Calculated properties

At the GGA-PBEsol level, Cd substituting for Pd in Y3Pd2Sn3 (P31m) (1 in 6) (remark: doubtful: this method may have relaxed the cell to another structure than the given one) shows a ΔE_sub of 1.5 eV.
At the GGA-PBEsol level, Si substituting for Al (next to 6 Al and 6 Ta) in TiTa5Al2C4 (P3m1) (1 in 8) shows a ΔE_sub of 0.2 eV.